## monoclinic sodium hydroxide, (010) facet, 15.2 Å film
r2SCAN results
electron affinity: 1.10 eV

## W2MoS5Se, neutral Vac_S (site 3 of 5) in a sheet, 27-atom cell
revPBE results
remark: doubtful
electron affinity: 4.65 eV

## BiSb5Te9 (Cm), sheet, 1 layer
PBEsol+D3(BJ) results
electron affinity: 4.24 eV

## RbBiO2 (C2/c), (001) surface, 12.6 Å film
r2SCAN+D3(BJ) results
electron affinity: 2.17 eV

## TiCl3, Hg substituting for Ti in a sheet, 1 in 8
PBE results
electron affinity: 5.37 eV

## SnSi3 (P2/m, no. 10), (100) facet, 11.4 Å film, hydrogen-capped
LDA results
electron affinity: 4.12 eV

## cadmium chloride (Pnnm, no. 58), (001) facet, 5.8 Å film
PBEsol results
electron affinity: 4.76 eV

## InGaN2 (P3m1, no. 156), (11-20) facet, 10.1 Å film
PBEsol results
electron affinity: 4.69 eV

## titanium dioxide(B) (C2/m, no. 12), (001) facet, 12.5 Å film
LDA results
electron affinity: 4.74 eV
expt.: TiO2 (rutile, P42/mnm): electron affinity 4 eV

## Ga3AsSb2 (P3m1, no. 156), (11-20) facet, 6.3 Å film
PBE results
electron affinity: 4.52 eV

## SnGeSb4Te6Se2, two-dimensional (2D) nanosheet
PBE results
electron affinity: 4.26 eV

## Cu2WS2Se2 (P2), sheet, 1 layer
PBE+D3(BJ) results
electron affinity: 3.95 eV

## aluminum nitride, (10-10) facet, 10.8 Å film
PBEsol results
electron affinity: 3.04 eV
expt.: AlN (wurtzite, P63mc): electron affinity 1.9 eV (298 K)

## MgZn2Te3 (P3m1, no. 156), (11-20) facet, 8.7 Å film
SCAN results
electron affinity: 3.25 eV

## SnSiO4 (Cmmm), (010) surface, 12.9 Å film
PBEsol results
electron affinity: 5.77 eV

## Zn5S2Se2Te (Imm2, no. 44), (100) facet, 8.0 Å film
r2SCAN+D3(BJ) results
electron affinity: 3.44 eV